1. C₄H₈Li₂O₈ (space group P-1), O vacancy, Wyckoff 2i, at 0.47 0.02 0.72 in direct coordinates: DD-RSH-CAM E(2+/+) - E_VBM 1.80 eV, E_CBM - E(2+/+) 7.84 eV, E(+/0) - E_VBM 2.70 eV, E_CBM - E(+/0) 6.94 eV
2. SrCuSeF (space group P4/nmm), (102) surface, ending in CuF over SrSe: r2SCAN Δz of surface F (positive away from the slab center) 0.03 angstrom, Δz of surface Cu (positive away from the slab center) -0.56 angstrom